When the (100) surface of U2TlSe6 (Immm) (7.8 Å film) is calculated with DFT (LDA), the calculated band gap is 0.00 eV.
We ran DFT-PBEsol on Pb8Bi4IBr3 (R-3m) and found that its calculated band gap is 0.00 eV.
When a free-standing 2D crystal of TaTe3 (P2_1/m) (2-layer slab) is calculated with HSE03, the calculated band gap is 0.00 eV.
We ran HSE03 on Hf2Nb2CN2 (Imm2) and found that its calculated band gap is 0.00 eV.
When FeCo5Pd2 (P3m1) is calculated with HSE12, the calculated band gap is 0.00 eV.
When Sc5BiSe4 (Immm) is calculated with r2SCAN+SOC, the calculated band gap is 0.00 eV.
We ran HSEsol on TaRh5Ga4 (P4/mmm) and found that its calculated band gap is 0.00 eV.
We ran DFT-HSE06 on PbSn2ZnS4 (P1) and found that its calculated band gap is 1.25 eV.
We ran DFT-HSE06 on a (11-20)-oriented slab of NiSn (thickness ≈ 14 Å, Sb substituted for the outermost Sn) and found that its calculated band gap is 0.00 eV.
We ran r2SCAN+SOC on the (110) surface of CdSn4Te5 (I4) (20.9 Å film) and found that its calculated band gap is 0.00 eV.
When the (001) surface of BiSO3F (P21/m) (12.9 Å film) is calculated with HSEsol+SOC, the calculated band gap is 2.98 eV.
When In2GaSb3 (C2/m) is calculated with rMS-RPBEl, the calculated band gap is 0.00 eV.